Computed values

HSE06 on r2SCAN geometries predicts that a Zn atom (bonded to 4 O at 1.89 to 2.07 Å) in InGaZnO4 quenched into the amorphous state at 3 K ps⁻¹ (pristine, quenched model 2) (remark: such values missed their lab check; a learned potential made the glass) has a ⁶⁷Zn quadrupolar coupling constant C_Q of -23.7 MHz.